reaction Ni(Me-amd)2* → Ni(CH3NC(CH3)NCH2)(Me-amd)* + H* on Ni/Si-terminated NiSi(111) precovered with 2.6 N(CH3)2 per nm², 1.54 nm² cell, Me-amd: N,N'-dimethylacetamidinate | harmonic transition-state theory on rev-vdW-DF2 (remark: this method missed its lab check on clean surfaces' barriers; the surface itself rearranges; a bond is so stretched that an adsorbate may be little more than its pieces; the layer rearranges into a higher form than its reference, and a lower one may exist; only an estimate, as no saddle converged; may be too fast, as any rise to the separated fragments isn't counted) | log10(kf/s⁻¹) at 200 °C: 0.8 | log10(kf/s⁻¹) at 300 °C: 3.0 | log10(kf/s⁻¹) at 400 °C: 4.5